With r2SCAN+D4, we obtain for W2O4NCl [Pm, No. 6] a computed band gap of 0.71 eV.

With r2SCAN meta-GGA, we obtain for Cs8O [Fm-3m, No. 225] a ρ_calc of 2.14 g/cc, a signed distance to the hull of all other phases (positive above) of 48 meV/atom, an atomization energy per atom of 1.28 eV per atom and a DOS at E_F of 0.83 per eV per atom.

Calculations on Heusler Ru2TiGa [Fm-3m] with r2SCAN meta-GGA yield a modulus of rigidity of 99 GPa and an elastic modulus of 259 GPa.

With r2SCAN+U, we obtain for CrZnF4 [C2/m, No. 12] a ρ_calc of 4.38 g/cc.

With r2SCAN meta-GGA, we obtain for Fe5Mn2As4 [P4mm, No. 99] a total magnetic moment per atom of 0.00 μB per atom.

Calculations on BeCO3 [P6_3/m, No. 176] with HSE06 hybrid DFT yield a computed smallest valence-to-conduction band separation at the same k-point of 6.26 eV.

With HSE06 hybrid DFT, we obtain for Lu9Sr3O15N [Pm, No. 6] a total magnetic moment per atom of 0.00 μB per atom.

Calculations on V2Ag3F14 [P3, No. 143] with r2SCAN+U (remark: the magnetic order is undecided) yield a total magnetic moment per atom of 0.05 μB per atom.

Calculations on CaSnP2Se6 [P21] with r2SCAN+rVV10 yield a total magnetic moment per atom of 0.00 μB per atom.

With r2SCAN+U, we obtain for Ba3MnO4 [P-1] a total magnetic moment per atom of 0.00 μB per atom.

With r2SCAN meta-GGA, we obtain for Os5NiNb2 [Cmcm, No. 63] a total magnetic moment per atom of 0.00 μB per atom.

Calculations on AlMgCsF6 [Imma, No. 74] with DFT (PBE) yield a total magnetic moment per atom of 0.00 μB per atom.